1. HfTi2P (space group Cmcm): r2SCAN bulk modulus 152 GPa
2. ThSi2-type BaGe2: r2SCAN bulk modulus 44 GPa